At the PBEsol level, Sn substituting for Bi in a sheet of BiSbSeTe2 (1 in 4) shows a vacuum work function of 4.89 eV.